Computed values

compound  case  theory  remark  change in the product's energy relative to the separated reactants on including ZPE [eV]
clean Si(001)-(2×1) surface  reaction SnCl2(g) → SnCl2* (addition to dangling bonds; the Sn atom bridges the two sites) at the two atoms of one dimer (bare Si and bare Si), A = 2.36 nm² per surface cell  r²SCAN+rVV10  other bonds change too  0.04